With HSE06, we obtain for Al3Cu4Hf (space group P4/mmm, tetragonal) (in the unit cell of HfIr4Al3) a calculated energy band gap of 0.00 eV.
With r²SCAN, we obtain for Cl5GaNa4 (space group C2/m, monoclinic) a ΔH_f of -1.80 eV per atom.